Calculations on monoclinic NbNa2SbO6 in P21/c, No. 14 with HSE06 hybrid DFT yield a calculated lowest direct bandgap of 4.34 eV.
With r²SCAN+D4, we obtain for triclinic As3PS6 in P1, No. 1 (remark: without LO-TO splitting) an ω_max(Γ) of 468 1/cm.
With HSE06 hybrid DFT, we obtain for CoTeCl in C2/m a calculated bandgap energy of 1.60 eV.
With DFT (PBEsol), we obtain for trigonal MgAgYS3 in P3m1, No. 156 a heat of formation of -1.38 eV/atom.
Calculations on cubic perovskite NbBaO3 with DFT (PBEsol) yield a square-wire resistivity ρ (w = 8 nm, T = 300 K) of 18.6 μΩ cm.
With r²SCAN, from the optical spectrum, we obtain for orthorhombic Ir2Tc in Cmcm, No. 63 (wavelength: 633, thickness: 10) a Drude plasma frequency of 6.27 eV.
With r²SCAN+rVV10, we obtain for rhombohedral Al6Li5H2F2 in R-3m, No. 166 a heat of formation of -0.97 eV/atom.
With DFT (PBEsol), we obtain for orthorhombic KOCN in Amm2, No. 38 a heat of formation of -0.99 eV/atom.